Computed values

- Nb4As3N (space group C2): DFT (PBE) (remark: doubtful: the cell and its end members may not have kept one structure) energy of mixing from NbN and NbAs in the I41md structure 301.2 meV/atom